First-principles data

[r2SCAN+rVV10] W(NtBu)2(NMe2)2 adsorbed on amorphous SiO2 with 4.1 Si-CH3 per nm², 0.34 intact molecules per nm² (remark: not checked against measurements; one small patch, and a learned potential made the glass): adsorption energy (negative if bound) = -0.86 eV
[r2SCAN+rVV10//rev-vdW-DF2] Ru(dmbd)(CO)3 adsorbed on Ru(0001) precovered with 5.0 O per nm², 1.59 nm² cell, dmbd: 2,3-dimethylbutadiene (remark: the same calculation in rev-vdW-DF2 missed its lab check on clean surfaces): adsorption energy (negative if bound) = -3.50 eV
[r2SCAN+rVV10] LaCp3 adsorbed on hydroxylated α-Al2O3(0001), with 15.3 bridging OH per nm², 0.73 intact molecules per nm² (remark: not checked against measurements): adsorption energy (negative if bound) = -1.22 eV
[ωB97M-V//r2SCAN+rVV10] adsorbed SiH4 on a bare monoclinic HfO2 (001) surface, 0.95 intact molecules per nm² (remark: not checked against measurements; the surface is metastable, as it has a lower form; at best metastable, as a reacted form is lower in r2SCAN+rVV10; a bond of the surface opens): adsorption energy (negative if bound) = -1.51 eV